Simulation summary

| Formula | Space group | Case | Functional | Result |
|---|---|---|---|---|
| GaAu₂BaSi | P4/nmm | - | MS-PBEl | near-Fermi-level density of states (DOS, window half-width ≈ 0.2 eV) 0.434 states/eV per atom |
| Ti3MoIr2 | Cmmm | (100) surface, 6.5 Å film | DFT-r2SCAN | near-Fermi-level density of states (DOS, window half-width ≈ 0.2 eV) 0.822 states/eV per atom |
| Ti2Te3 | C2/m | - | DFT-r2SCAN | near-Fermi-level density of states (DOS, window half-width ≈ 0.2 eV) 0.719 states/eV per atom |
| Ti4SnTe8 | F-43m | (001) surface, 16.9 Å film | DFT-r2SCAN | near-Fermi-level density of states (DOS, window half-width ≈ 0.2 eV) 0.365 states/eV per atom; spin polarisation of the electronic states near the Fermi level 69.54 %; largest local magnetic moment (spin contribution) 1.031 μB |